crystal	space group	method	ordinary refractive index at 589 nm	refractive index for 589 nm light polarised parallel to the c-axis
CuMg₃₀NiO₃₂	P4/mmm	r2SCAN+U shifted to the HSE06 gap	1.68	1.67